Calculated properties

At the DFT (LDA) level, ScGaIn2O6 (R3) (remark: doubtful) shows a hole mass (harmonic mean over directions) of 1.934 m_e.
According to DFT (PBEsol), Zn3SSeTe (P3m1) has a hole mass (harmonic mean over directions) of 0.216 m_e, a shear modulus (Hill average) of 28.18 GPa, a Young's modulus (Hill average) of 73.52 GPa, an elastic constant C11 of 106.1 GPa and an elastic constant C12 of 42.17 GPa.
At the DFT (r2SCAN) level, Ga$_{2}$YAl$_{2}$N$_{5}$ (#8) shows a hole mass (harmonic mean over directions) of 0.675 m_e.
At the DFT (PBE) level, Cs$_{2}$SnPbI$_{6}$ (#31) (remark: doubtful) shows a hole mass (harmonic mean over directions) of 1.247 m_e.
At the PBEsol+D3(BJ) level, ordered Mg$_{0.5}$Hg$_{0.5}$S (#115) shows a hole mass (harmonic mean over directions) of 0.372 m_e.
According to AM05, Bi2SeSI2 (Pmc21) (remark: doubtful: it relaxed to a cell whose proportions differ from the given one's by over 8%) has a hole mass (harmonic mean over directions) of 0.852 m_e and an energy of mixing from BiSI and BiSeI in the Pnma structure of 1.902 meV/atom.
According to DFT (r2SCAN), AlIn$_{3}$Ga$_{2}$As$_{6}$ (#1) has a hole mass (harmonic mean over directions) of 0.111 m_e and an energy of mixing from In2GaAs3 and Al2GaAs3 in the Imm2 structure of 4.104 meV/atom.
According to DFT (LDA), a 2D form of rhombohedral molybdenum diselenide (2L) has a hole mass (harmonic mean over directions) of 1.268 m_e.
At the DFT (r2SCAN) level, ScTaO4 (C2/m) shows a hole mass (harmonic mean over directions) of 7.028 m_e.
At the DFT (r2SCAN) level, Al$_{4}$In$_{2}$PAs$_{5}$ (#6) shows a hole mass (harmonic mean over directions) of 0.249 m_e and an energy of mixing from In6PAs5 and Al6PAs5 in the Pm structure of 14.35 meV/atom.
According to r2SCAN+D3(BJ), ZrSn$_{2}$S$_{6}$ (#12) has a hole mass (harmonic mean over directions) of 0.749 m_e.
According to DFT (PBEsol), CdZn$_{5}$S$_{4}$Se$_{2}$ (#8) has a hole mass (harmonic mean over directions) of 0.337 m_e.
According to mBJ, ordered Cs$_{0.75}$K$_{0.25}$AgO (#44) has a hole mass (harmonic mean over directions) of 1.787 m_e.
At the rev-vdW-DF2 level, ordered W$_{0.5}$Mo$_{0.5}$S$_{0.5}$Te$_{1.5}$ (#6) shows a hole mass (harmonic mean over directions) of 2.833 m_e.
At the DFT (PBE) level, HgTiN2 (P3m1) (remark: doubtful) shows a hole mass (harmonic mean over directions) of 1.939 m_e.
According to r2SCAN+D3(BJ)-ATM, MgCd$_{2}$Zn$_{3}$O$_{6}$ (#5) has a hole mass (harmonic mean over directions) of 0.586 m_e.
According to DFT (PBEsol), K3AuSi4 (Pmmn) has a hole mass (harmonic mean over directions) of 0.469 m_e.
At the DFT (PBEsol) level, ordered InTe$_{0.5}$S$_{0.5}$ (#31) shows a hole mass (harmonic mean over directions) of 0.442 m_e.
According to DFT (r2SCAN), Ga$_{6}$Sb$_{4}$AsP (#8) has a hole mass (harmonic mean over directions) of 0.080 m_e and an energy of mixing from Ga3Sb2As and Ga3Sb2P in the Imm2 structure of 0.510 meV/atom.
At the BLYP level, In2Sc5N7 (C2/m) shows a hole mass (harmonic mean over directions) of 0.882 m_e.
At the TASK level, Ba$_{2}$PbTi$_{3}$O$_{9}$ (#156) (remark: doubtful) shows a hole mass (harmonic mean over directions) of 1.650 m_e.
According to DFT (PBE), HfZr2TiO8 (Amm2) (remark: doubtful) has a hole mass (harmonic mean over directions) of 1.679 m_e.
At the rev-vdW-DF2 level, molybdite (molybdenum(VI) oxide) shows a hole mass (harmonic mean over directions) of 1.663 m_e.
At the DFT (r2SCAN) level, Na$_{2}$Se$_{2}$S (#36) (remark: doubtful) shows a hole mass (harmonic mean over directions) of 1.315 m_e.